the gas-phase dissociative ionization e⁻ + InMe2(CH2tBu) → InMe(CH2tBu) + CH3⁺ + 2 e⁻ was studied in PBE0-D3(BJ)//ωB97X-D3(BJ) (remark: not checked against measurements), where its thermochemical threshold energy at 0 K equals 12.60 eV.